First-principles data

Task: estimate the r²SCAN+DMFT at 600 K with no U on the anions and a fixed double counting, paramagnetic, from the conductivity under 0.5 eV result for Ca2Co2GeN (Immm) (double counting: fixed, kelvin: 600, wavelength: 248).
Answer: plasma energy of the conductivity under 0.5 eV by DMFT 3.46 eV

Task: estimate the r²SCAN+DMFT at 600 K with a fixed double counting, paramagnetic, from the conductivity under 0.5 eV result for Fe₂Co₃Ga (P-3m1, trigonal).
Answer: plasma energy of the conductivity under 0.5 eV by DMFT 3.83 eV

Q: What does r²SCAN+DMFT at 600 K with no U on the anions, paramagnetic, from the conductivity under 0.5 eV give for In₃VO₆ (R-3, rhombohedral) (remark: as a metal, which may be false)?
A: The plasma energy of the conductivity under 0.5 eV by DMFT is 0.68 eV.

Task: estimate the PBEsol+DMFT at 600 K with no U on the anions, paramagnetic, from the conductivity under 0.5 eV result for BiFeO₄ (I4₁md, tetragonal) (remark: as a metal, which may be false).
Answer: plasma energy of the conductivity under 0.5 eV by DMFT 1.69 eV

Q: What does r²SCAN+DMFT at 600 K with a fixed double counting, paramagnetic, from the conductivity under 0.5 eV give for LaMnFeSi₂ (P4/nmm, tetragonal) (double counting: fixed, bands: r2scan, kelvin: 600, wavelength: 5000)?
A: The plasma energy of the conductivity under 0.5 eV by DMFT is 3.20 eV.

Task: estimate the r²SCAN+DMFT at 600 K with a fixed double counting, paramagnetic, from the conductivity under 0.5 eV result for Fe₂Ir (Cmcm, orthorhombic).
Answer: plasma energy of the conductivity under 0.5 eV by DMFT 5.43 eV

Task: estimate the r²SCAN+DMFT at 600 K with no U on the anions, paramagnetic, from the conductivity under 0.5 eV result for MgIrO₄ (Cmmm, orthorhombic) (double counting: following, bands: r2scan, kelvin: 600, wavelength: 633).
Answer: plasma energy of the conductivity under 0.5 eV by DMFT 1.94 eV

Q: What does r²SCAN+DMFT at 600 K with no U on the anions, paramagnetic, from the conductivity under 0.5 eV give for ZrTi₅N₄ (C2/m, monoclinic)?
A: The plasma energy of the conductivity under 0.5 eV by DMFT is 3.94 eV.

Q: What does r²SCAN+DMFT at 600 K with a fixed double counting, paramagnetic, from the conductivity under 0.5 eV give for MnFeB (C2/m, monoclinic)?
A: The plasma energy of the conductivity under 0.5 eV by DMFT is 4.85 eV.